{"formula": "Cr2Pt9Ge", "sg": "P4/mmm", "xc": "r2SCAN with spin–orbit coupling", "MCA constant [MJ/m³]": -0.26, "magneto-crystalline anisotropy energy E_MCA [meV per magnetic atom]": -0.15}
{"formula": "rhombohedral NaRuF6", "sg": "R-3, No. 148", "xc": "r2SCAN with spin–orbit coupling", "μ_orb of Ru (spins ∥ [−0.05 −0.05 1]) [Bohr magnetons]": -0.029, "μ_orb of F (spins ∥ [−0.05 −0.05 1]) [Bohr magnetons]": 0.004, "μ_orb of Ru (spins ∥ [−0.09 1 0]) [Bohr magnetons]": -0.030, "μ_orb of F (spins ∥ [−0.09 1 0]) [Bohr magnetons]": 0.004}
{"formula": "tetragonal CrRh2Au", "sg": "P4/mmm, No. 123", "case": "197Au Mössbauer effect", "xc": "r²SCAN", "gold quadrupole splitting Δ [mm/s]": 0.37, "electric field gradient Vzz at Au [×10²¹ V/m²]": 3.48, "EFG asymmetry parameter η at the Au site": 0.00}
{"formula": "Fe4CoRhSi2", "sg": "P-4m2", "xc": "r2SCAN with spin–orbit coupling", "Rh orbital moment for magnetization along the c axis [Bohr magnetons]": 0.004, "orbital magnetic moment of cobalt with spins along the a axis [Bohr magnetons]": 0.037, "orbital magnetic moment of rhodium with spins along the a axis [Bohr magnetons]": 0.009}
{"formula": "L-Mg2NF(001)/post-perovskite CaPtO3(010) junction", "xc": "r2SCAN+rVV10", "ideal work of separation (W_sep) [J/m^2]": 1.09, "shortest interfacial contact distance [Å]": 2.07, "interface dipole [eV]": 2.45}
{"formula": "hexagonal Co3Ru", "sg": "P6_3/mmc, No. 194", "xc": "r2SCAN with spin–orbit coupling", "Ru orbital moment for magnetization along the c axis [Bohr magnetons]": 0.024, "orbital magnetic moment of ruthenium with spins along the a axis [Bohr magnetons]": 0.031}
{"formula": "Cu2ZnSnSe3S", "sg": "Cm", "observed": "Cu2ZnSn(S0.25Se0.75)4 (alloy, kesterite, I-4): optical gap 1.1 eV (film, solar cell absorber, S/(S+Se) ratio by EDS, external quantum efficiency)", "xc": "GW (G₀W₀@HSE06)", "calculated energy gap [eV]": 1.00}
{"formula": "hexagonal Rb6ReP4", "sg": "P6_3mc, No. 186", "xc": "r2SCAN+rVV10", "unscreened plasma frequency [eV]": 0.35, "r.m.s. Fermi speed [×10⁵ m/s]": 1.21, "electrical resistivity times electron MFP [×10⁻¹⁶ Ω m²]": 523, "plasma frequency along the direction where it is lowest [eV]": 0.34, "plasma frequency along the direction where it is highest [eV]": 0.35, "ρ0λ along the best axis [×10⁻¹⁶ Ω m²]": 487}
{"formula": "AgIn2SbTe2", "sg": "I-4m2", "case": "holes", "xc": "HSE06 with spin–orbit coupling", "max. power factor/τ (Seebeck magnitude ≥ 100 μV/K, T = 300 K) [×10¹⁰ W/(m K² s)]": 4.8}
{"formula": "orthorhombic Mo2C", "sg": "Pnnm, No. 58", "xc": "r²SCAN", "hyperbolic window width [eV]": 0.00}
{"formula": "hexagonal Zr3NiIr2Zn3", "sg": "P-62m, No. 189", "xc": "r²SCAN", "electric field gradient Vzz at Ir [×10²¹ V/m²]": 29.1, "EFG asymmetry parameter η at the Ir site": 0.00, "magnitude of the Ir quadrupole coupling constant [MHz]": 573, "highest Ir NQR frequency [MHz]": 287}
{"formula": "cubic BaZrO3", "sg": "Pm-3m", "case": "Cl on O's site, in the growth that favours it most", "xc": "r2SCAN with HSE06 band edges", "remark": "further charges may be stable", "midgap formation energy [eV]": 0.78}
{"formula": "Ti2RhPtAl2", "sg": "P-6m2", "xc": "r²SCAN", "electric field gradient Vzz at Pt [×10²¹ V/m²]": 22.7, "EFG asymmetry parameter η at the Pt site": 0.01}
{"formula": "rhombohedral Ni(ClO4)2", "sg": "R-3, No. 148", "case": "300 K", "xc": "r2SCAN+rVV10", "ω at 50% κph accumulation (100 nm grains) [cm⁻¹]": 72}
{"formula": "tetragonal Sr2TaVO6", "sg": "I4/m, No. 87", "xc": "r2SCAN with spin–orbit coupling", "μ_orb of V (spins ∥ [0.82 1 0]) [Bohr magnetons]": -0.057}
{"formula": "RbNaPuS3", "sg": "P21/m", "xc": "r2SCAN+rVV10 shifted to the HSE06 gap", "direct absorption onset at α = 10 μm⁻¹ [eV]": 2.15}